Computed values

formula & space group & system & functional & result \\
\hline
hexagonal CuBSi & #194 & constrained to the AuBSi lattice & DFT-PBE & electronic density of states near the Fermi level (within about 0.2 eV) 0.169 states/eV per atom \\
PtTi3SiGe3 & Pm & on the lattice of PtNi3SiGe3 & DFT-PBEsol & electronic density of states near the Fermi level (within about 0.2 eV) 0.721 states/eV per atom \\
orthorhombic Hf$_{2}$MoN$_{3}$ & #71 & under an applied pressure of 12 GPa & vdW-DF-cx & electronic density of states near the Fermi level (within about 0.2 eV) 0.351 states/eV per atom \\
rock-salt scandium monosulfide & - & +1.5% biaxial (110) strain at constant perpendicular cell length & BLYP & electronic density of states near the Fermi level (within about 0.2 eV) 0.634 states/eV per atom; Fermi-surface average of v$_{F}$ 6.215 10⁵ m/s; energy relative to the unstrained structure 5.424 meV atom⁻¹; mean in-plane normal stress in the tension-positive convention 2.862 GPa \\
orthorhombic HgZnSeTe & #38 & - & DFT-PBEsol & electronic density of states near the Fermi level (within about 0.2 eV) 0.216 states/eV per atom; Fermi-surface average of v$_{F}$ 8.040 10⁵ m/s \\
MgCu2-type LuAl$_{2}$ & - & +1.5% biaxial (001) strain at constant perpendicular cell length & DFT-r2SCAN & electronic density of states near the Fermi level (within about 0.2 eV) 0.542 states/eV per atom \\
cubic NbW$_{2}$Al & #225 & - & optB88-vdW & electronic density of states near the Fermi level (within about 0.2 eV) 0.922 states/eV per atom; Fermi-surface average of v$_{F}$ 4.404 10⁵ m/s \\
NbRu & P4/mmm & - & DFT-PBEsol & electronic density of states near the Fermi level (within about 0.2 eV) 1.166 states/eV per atom; Fermi-surface average of v$_{F}$ 4.629 10⁵ m/s \\